Computed values

A sheet of Ca2PbI6 (P-31m) (1 layer) was studied in r²SCAN+D3(BJ), where its cleavage energy E_cl equals 0.17 J/m².